When the (11-20) Cu2NiCo4 surface [R3m, rhombohedral] (film 3.7 angstroms in thickness) is calculated with WC, the work function is 4.27 eV.

When the (001) surface of La3InSn3 [C2/m] (14.7 Å film) is calculated with HSE, the work function is 3.00 eV.

When the (1 1 0) Al2Zn2Au5 surface [C2/m, monoclinic] (film 8.2 angstroms in thickness) is calculated with TM, the work function is 4.60 eV.

When the (1 1 0) Al2Pd surface [Fm-3m, cubic] (film 10.4 angstroms in thickness) is calculated with r²SCAN, the work function is 4.54 eV.